Simulation summary

With r²SCAN+SOC, we obtain for the (010) facet of monoclinic Sc5ZrP6 in No. 12 (d_slab = 11.1 Å) a density of states N(E) averaged over approximately EF ± 0.2 eV of 0.230 states/eV per atom.
Calculations on a neutral N monovacancy (next to 1 Al, 3 In and 2 Sc) in monoclinic ScInAlN3 in No. 10 (48-atom cell, chemical potentials of the pure elements) with DFT (PBEsol) yield an energy of formation of 2.36 eV.
With DFT-LDA, we obtain for a free-standing 2D crystal of monoclinic Sb2STe2 in No. 10 (2 layers thick) an E_vac − E_VBM of 5.30 eV.
Calculations on cubic Be6Mn8Si6O24SeS in No. 195 with r2SCAN meta-GGA (remark: not the ground state) yield a Hill shear modulus of 46.49 GPa, a Hill-averaged Young's modulus of 124.1 GPa, a largest on-site spin moment of 4.285 Bohr magnetons, an energy relative to the composition-weighted average of Be3Mn4Si3O12S and Be3Mn4Si3O12Se in their P-43n forms of 0.719 meV/atom, a Poisson's ratio (Voigt–Reuss–Hill average) of 0.334 and a longitudinal wave velocity of the polycrystalline aggregate of 7.461 km s⁻¹.
Calculations on a Bi atom occupying a Se lattice site (site 3 of 3) in rhombohedral Cd5ZnS3Se3 in No. 146 (1 of 12 replaced) with DD-r²SCANH yield a total magnetization of the cell of 1 Bohr magnetons and a largest on-site spin moment of 0.302 Bohr magnetons.
With HSE06 hybrid DFT, we obtain for rhombohedral SnGe4SSe4 in No. 160 a volume per atom of 23.8 Å^3/atom.
Calculations on K2BF6 in Cm with HSE06 hybrid DFT yield a density of states N(E) averaged over approximately EF ± 0.2 eV of 0.298 states/eV per atom.
With PET-MAD-S 1.6 (machine-learned potential), we obtain for AgInGa4Te8 in C2 a bulk modulus B of 29 GPa.
With r²SCAN+SOC, we obtain for Y3CBi in P63/mmc a volume per atom of 24.5 Å^3/atom.
Calculations on the (11-20) facet of rhombohedral ZrInSeS in No. 160 (d_slab = 5.4 Å) with optB86b-vdW yield a density of states N(E) averaged over approximately EF ± 0.2 eV of 0.391 states/eV per atom.
Calculations on the (101) facet of tetragonal MoCuAl4 in No. 123 (d_slab = 6.7 Å) with r2SCAN meta-GGA (remark: doubtful: the cells may differ in a second way, such as a distortion that only some of them made, so their differences needn't come from the stated change) yield a slab thickness between the outermost nuclei of 4.686 Å and a shortest nearest-neighbor distance of 2.320 Å.
Calculations on a Bi atom occupying a Cd lattice site in monoclinic Cd2Sn2AsSb3 in No. 5 (1 of 8 replaced) with SOGGA (remark: doubtful) yield a ΔE_sub of 1.11 eV.